Computed values

| Formula | Space group | System | Method | Remark | Result |
|---|---|---|---|---|---|
| Ni$_{3}$Sn | Pmmn, no. 59 | - | PBE | - | lattice constant a 4.276 Å; lattice constant b 5.344 Å; lattice constant c 4.552 Å; density 9.410 g/cm³; mean distance to the nearest neighbour 2.563 Å; shortest distance between two atoms 2.542 Å |
| TiNbN2 | P-6m2 | (11-20) surface, 5.8 Å film | SevenNet-0 (machine-learned potential) | - | surface energy 2.38 J/m2 |
| LiTiO$_{2}$(001) slab | I4$_{1}$/amd, no. 141 | d$_{slab}$ = 4.2 Å | PBEsol | - | surface energy 0.94 J/m2 |
| 1T-PtSe$_{2}$ | - | atomically thin sheet, number of layers: 3 | PBE+D3(BJ) | - | mean distance to the nearest neighbour 2.521 Å; height between the outermost atoms 12.41 Å; mean spacing of the layers 4.897 Å |
| TiGe(0001) slab | P6$_{3}$/mmc, no. 194 | d$_{slab}$ = 7.6 Å | r2SCAN | doubtful: it includes the strain energy of another functional's geometry | surface energy 1.27 J/m2 |
| TaPtAl$_{2}$(010) slab | Pmc2$_{1}$, no. 26 | d$_{slab}$ = 17.0 Å | PBEsol | - | mean distance to the nearest neighbour 2.673 Å; distance between the film's outermost nuclei 15.41 Å; shortest distance between two atoms 2.578 Å |
| MoCrAl(110) slab | I4mm, no. 107 | d$_{slab}$ = 8.7 Å | PBE | doubtful | density of states within about 0.2 eV of the Fermi level 0.789 states/eV per atom |
| Pb$_{5}$SnSe$_{6}$(010) slab | C2/m, no. 12 | d$_{slab}$ = 19.3 Å | MS2 | - | work function 4.09 eV |
| Al$_{4}$AsN$_{3}$ | Pm$\bar{3}$m, no. 221 | - | vdW-DF-cx | doubtful: it includes the strain energy of another functional's geometry | energy of mixing from AlN and AlAs in the Fm-3m structure 752.9 meV/atom |
| MoSi2-type Au$_{2}$Al(001) slab | - | d$_{slab}$ = 13.1 Å | r2SCAN | - | work function 4.82 eV |
| α-Nb$_{2}$C(100) slab | Pnma, no. 62 | d$_{slab}$ = 16.3 Å | PBEsol | - | surface energy 3.41 J/m2 |
| AlN(10$\bar{1}$0) slab | - | d$_{slab}$ = 5.4 Å | LDA | - | mean distance to the nearest neighbour 1.785 Å; distance between the film's outermost nuclei 3.469 Å; shortest distance between two atoms 1.763 Å |
| MnIn$_{2}$O$_{4}$ | I4$_{1}$/amd, no. 141 | F$_{O}$, 1 of 16 replaced | PBE | doubtful | net spin moment of the cell 0.052 μB; largest spin moment on one atom 4.008 μB |
| SrF$_{2}$(010) slab | Pnma, no. 62 | d$_{slab}$ = 3.8 Å | PBEsol | - | mean distance to the nearest neighbour 2.365 Å; distance between the film's outermost nuclei 2.360 Å; shortest distance between two atoms 2.363 Å |
| CoNi2Si6 | Immm | (001) surface, 11.4 Å film | PBE | - | work function 4.84 eV |
| InNbP$_{2}$Br$_{2}$ | Pm, no. 6 | - | PBE+D3(BJ) | - | mean spacing of the layers 6.015 Å |